Computed values

We ran r²SCAN on W₂CoPt₂Ni [No. 99] and found that its electronic density of states near the Fermi level (within about 0.2 eV) is 0.668 states/eV per atom, its spin polarization near the Fermi level is -19.05 %, its modulus of rigidity (Hill average) is 125.8 GPa, its Hill-averaged Young's modulus is 325.1 GPa, its C11 is 499.1 GPa and its C12 is 61.49 GPa.
We ran rev-vdW-DF2 on TiMn₂Te₆ [No. 12] (under +1.5% shear between [010] and [001]) and found that its electronic density of states near the Fermi level (within about 0.2 eV) is 0.570 states/eV per atom, its spin polarization near the Fermi level is -46.22 %, its maximum local spin moment is 2.665 μB, its strain energy is 0.328 meV per atom and its shearing stress (τ) is 0.268 GPa.
When CaLaNi₄As₄ [No. 123] is calculated with PBEsol, the electronic density of states near the Fermi level (within about 0.2 eV) is 0.474 states/eV per atom.
We ran r²SCAN on 1T-Nb2CS2 [P-3m1] (at 1.5 GPa) and found that its electronic density of states near the Fermi level (within about 0.2 eV) is 0.281 states/eV per atom.
When LaYFe2CSi2 [Cm] is calculated with WC, the electronic density of states near the Fermi level (within about 0.2 eV) is 0.449 states/eV per atom.
We ran r²SCAN on BaMoSe₃ [No. 221] and found that its electronic density of states near the Fermi level (within about 0.2 eV) is 0.691 states/eV per atom.
When Mg₆Rh₂Pt [No. 164] (biaxially strained by -2% in the (0001) plane) is calculated with WC+SOC, the electronic density of states near the Fermi level (within about 0.2 eV) is 0.287 states/eV per atom.
When HfTa7 [P4/mmm] is calculated with r²SCAN, the electronic density of states near the Fermi level (within about 0.2 eV) is 1.364 states/eV per atom.
We ran MS2 on Pb₂Si₃C₂Ge₃ [No. 160] and found that its electronic density of states near the Fermi level (within about 0.2 eV) is 0.196 states/eV per atom.
We ran AM05 on Co2NiSi2 [R3m] and found that its electronic density of states near the Fermi level (within about 0.2 eV) is 0.479 states/eV per atom.
We ran AM05 on Sr₂MgHgAs₄ [No. 119] and found that its electronic density of states near the Fermi level (within about 0.2 eV) is 0.176 states/eV per atom.
We ran WC on TiFe2Zn [P4/mmm] (remark: doubtful) and found that its electronic density of states near the Fermi level (within about 0.2 eV) is 0.870 states/eV per atom, its average Fermi velocity is 2.000 10⁵ m/s, its spin polarization near the Fermi level is -59.95 % and its maximum local spin moment is 1.767 μB.
When MoCo₃Si₄ [No. 146] (biaxially strained by +3% in the (101̄0) plane) is calculated with PBEsol (remark: doubtful: the average over energy may be far from the value at the Fermi level itself, and can even change the other way), the electronic density of states near the Fermi level (within about 0.2 eV) is 0.763 states/eV per atom.
When TaSn₂S₂Se₄ [No. 12] is calculated with LDA, the electronic density of states near the Fermi level (within about 0.2 eV) is 0.224 states/eV per atom.
When CuGa₂S₄ [No. 164] is calculated with HSE06, the electronic density of states near the Fermi level (within about 0.2 eV) is 0.335 states/eV per atom.
When W₂Co [No. 63] is calculated with BLYP, the electronic density of states near the Fermi level (within about 0.2 eV) is 0.664 states/eV per atom.